Calculations on Ge on Ga's site next to Mn on Ga's site in wurtzite GaN (space group P63mc) (net spin 3 μB at charge +2 and 4 μB at charge +1) with HISS (remark: the pair isn't bound at some charges) yield a mass-weighted lattice relaxation ΔQ between the +2 and +1 charge states of 1.35 amu^½ Å and a largest shift in atomic position between the relaxed +2 and +1 charge states of 0.14 Å.
With DFT-r2SCAN, we obtain for H diffusion along the coincidence interface of Mo(110) with N-terminated wurtzite AlN(000-1) (matched at 6:5 surface cells, rotated by 19.5°, AlN strained by 1.4% and -0.6%) (remark: this method missed its lab check; an idealized interface) an excess energy of H on a substitutional site over the most favorable H configuration there of 0.26 eV and a relative energy of interstitial H, referenced to the most stable H state there of 0.00 eV.
Calculations on Ge on Al's site next to Zn on Al's site in alpha-Al2O3 (space group R-3c) (in its lowest form at each charge) with DFT-HSE06 (remark: the pair may not be bound; its two charges lie on unlike sites or axes; not checked against measurements) yield a transition level ε(0/2-) measured from the VBM of 6.17 eV, a linear pressure coefficient of ε(0/-2) − E_VBM of 38 meV/GPa and a pressure coefficient of the depth of the (0/-2) charge transition level below the conduction band edge of 13 meV/GPa.
With LAK on r2SCAN geometries, we obtain for an O atom (bonded to 1 In and 2 Ga; 2.67 Å from the defect) at an O vacancy (charge 0; the missing O was bonded to 2 In and 1 Ga; nearest metals Ga at 1.5 Å, In at 1.7 Å, In at 2.5 Å, Ga at 2.8 Å and Zn at 3.1 Å) in amorphous 2:3:1 indium-gallium-zinc oxide (remark: such values missed their lab check; a learned potential made the glass) a ¹⁷O quadrupolar coupling constant C_Q of 5.18 MHz.
Calculations on Al transport along the coincidence interface of Cu(111) with Mo(110) (surface cell ratio 10:8, misorientation 5.3°, Mo strain ε1 = 0.3%, ε2 = -1.7%) with DFT-r2SCAN (remark: this method missed its lab check; an idealized interface) yield a segregation energy referenced to the solute's lowest-energy site in bulk Cu (negative values favor segregation) of -0.23 eV.
With rev-vdW-DF2, we obtain for the dissociation of adsorbed COOH into adsorbed CO2 and H on the Si/Ti-terminated Ti5Si3(0001) surface (remark: this method missed its lab check; the program warned about an electronic state) an intrinsic activation energy of the surface step, from the adsorbed reactant of 0.79 eV.
Calculations on the reaction Al(CH3CH(CH2)CH3)(hfac)* → Al(CH3CH(CH2)CH3)* + hfac* on Al/Cu-terminated η2-CuAl(001) (axes b < c < a) (hfac: hexafluoroacetylacetonate) with rev-vdW-DF2 (remark: this method missed its lab check; a lower path, on which other bonds change too, may exist; further bonds break past the saddle) yield an intrinsic activation energy of the surface step, from the adsorbed reactant of 1.84 eV.
Calculations on an F atom (bonded to Mo, and to Ga of the surface; one of 3 alike) of intact adsorbed MoF6 on hydroxyl-covered β-Ga2O3(010) slab with 5.8 terminal and 5.8 bridging OH per nm² of surface (θ = 0.73 nm⁻²) with r2SCAN on r2SCAN+rVV10 geometries (remark: at best metastable, as a reacted form is lower; a bond of the surface opens) yield an atoms-in-molecules (AIM) charge on F in the ground state of -0.68 e, a Bader charge on F in the core-hole state, including the charge of the hole of -0.01 e, an increase in the adsorbate's Bader electron population with the core hole (an overestimate of the charge transfer) of 0.27 and a CLS_max − CLS_min for F 1s over like atoms (initial state) of 0.65 eV.
With r2SCAN ΔSCF on r2SCAN+rVV10 geometries, we obtain for a Si atom (bonded to 3 Cl and Si; one of 2 alike) of intact adsorbed Si2Cl6 on W(110) (clean surface) (θ = 0.88 nm⁻²) (remark: not checked against measurements; at best metastable, as a reacted form is lower) a work-function-corrected Si 2p3/2 BE shift (adsorbate-free surface Φ added) relative to Si bonded to 3 Cl and Si in gas-phase Si2Cl6 of -1.63 eV, a Si 2p3/2 core-level shift in the initial-state approximation (referenced to Si bonded to 3 Cl and Si in gas-phase Si2Cl6, with the pre-adsorption work function added) of 1.27 eV and a final-state contribution ΔE_final to the Si 2p3/2 BE shift from Si bonded to 3 Cl and Si in gaseous Si2Cl6 (vacuum-referenced by adding the adsorbate-free surface's work function) of -2.90 eV.
Calculations on an H atom (neighbours Ga at 1.70 Å (which has 4 O), In at 2.00 Å (5 O); nearest O at 2.35 and 2.40 Å) at an O vacancy with one H 2.7 Å away (charge -1; as H on metal; the missing O was bonded to 1 In and 2 Ga; the metals nearest to the vacant site are Ga at 0.8 Å, In at 2.3 Å, Ga at 2.8 Å, Ga at 3.2 Å and Ga at 3.5 Å) in amorphous indium gallium oxide with an atomic In:Ga ratio of 1:2 with DFT-r2SCAN (remark: such values missed their lab check, which had only other elements; a learned potential made the glass; metals trap two of the electrons, and in HSE06 such forms are almost never as stable as charge +1) yield a nuclear quadrupole coupling constant C_Q of ²H of 0.040 MHz and a quadrupolar asymmetry of 0.52.
With DFT-HSE06, we obtain for a boron atom occupying a silicon lattice site complexed with a germanium atom occupying a silicon lattice site (BSi–GeSi) in β-Si3N4 (space group P6_3/m) (charge 0, spin 1/2, about Cs symmetry, nucleus: B with 4 N at 1.58 to 1.69 Å, part of the defect, 1.69 Å from the atom with the most spin) (remark: in a test radical the isotropic part was over 25% off the all-electron value) an isotropic component of the boron-11 hyperfine interaction of -14.8 MHz and an axial part b of the boron-11 hyperfine tensor (where A∥ = a + 2b) of 1.80 MHz.
Calculations on antisite carbon on the silicon sublattice complexed with a scandium atom occupying a silicon lattice site (CSi–ScSi) in 4H-SiC (space group P6_3mc) (4H polytype, charge 0, spin 1/2, on the hexagonal site of Si and the quasi-cubic site of Si, about Cs symmetry, nucleus: C with 4 Si at 1.88 Å, 2.9 Å from the atom with the most spin, mean of 2 alike) with PBEsol on HSE06 geometries yield an isotropic HFCC for ¹³C of 15.4 MHz, a b(¹³C) (where A∥ = a + 2b) of 5.55 MHz and a Voronoi atomic spin population ρ of 0.052 electrons.
With rev-vdW-DF2, we obtain for the reaction MoH2Cp2* + O* → MoH2(cyclo[CCHCHCHCH])(Cp)* + OH* on Mo(321) precovered with 10.8 O per nm² (1.67 nm² cell) (remark: this method missed its lab check on clean surfaces' barriers; the barrier may be far too high, as the path may not begin at the reactant's lowest pose; the clean surface's cell may differ in width; it binds differently on the clean surface) a change in transition-state energy from the clean surface, with both energies relative to the gas of 3.54 eV.
With HISS, we obtain for a lanthanum vacancy defect (VLa) in rhombohedral LaAlO3 (spin magnetic moments of 1 and 0 μB in charge states -2 and -3, respectively) (remark: such barriers missed their lab check, and real ones can be far lower) a ΔE_b for electron capture, q = -2 (classical, from potential energy curves along the configuration coordinate) of 2.36 eV.
Calculations on a surface O atom (bonded to 2 Ti, and to O of the adsorbate; 0.1 Å above the adsorbate-free surface's top heavy atom) beside adsorbed atomic O on pristine (101) facet of anatase TiO2 (θ = 0.86 nm⁻²) with HSE06 ΔSCF on r2SCAN+rVV10 geometries yield an O 1s core-level binding energy (CLBE, from the surface's pre-adsorption vacuum level, aligned to one measured peak) of 538.15 eV and a ΔBE(O 1s) vs. the substrate peak of 2.50 eV.
Calculations on a vacancy of Sr in tetragonal SrTiO3 (space group I4/mcm) (net spin 1 μB at charge -1 and 0 μB at charge -2) with HISS (remark: one charge is never the lowest (negative U); depends on the cell's size; may include a distortion of the host itself; from an extrapolated curve; such barriers missed their lab check, and real ones can be far lower) yield an E_b (Marcus), electron capture, q = -1 of 0.51 eV, a classical h⁺ capture barrier (CCD curve crossing, q_initial = -2) of 0.10 eV and a ΔE_b for h⁺ capture (Marcus), initial charge state -2 of 0.09 eV.